We ran r²SCAN on Ni2P (space group P-62m) and found that its TCR at 300 K is 0.37 % per K, its volume resistivity at 77 K is 6.7 uOhm cm, its lowest 8 nm nanowire resistivity among the three axes at 300 K is 57 uOhm cm, its current-weighted carrier mean free path ℓ (300 K) is 3.8 nm, its Drude scattering time τ at 300 K is 8.1 fs and its electronic thermal conductivity LσT at 300 K (Wiedemann–Franz) is 18 W/(m·K). We ran HSE06 + spin-orbit coupling on electrons in Zn2GeSiN4 (space group #82) and found that its 600 K Seebeck coefficient when doped to 1e+18 carriers per cubic centimeter is -420 μV/K, its 600 K Seebeck coefficient when doped to 1e+19 carriers per cubic centimeter is -229 μV/K and its 600 K Seebeck coefficient when doped to 1e+20 carriers per cubic centimeter is -79 μV/K.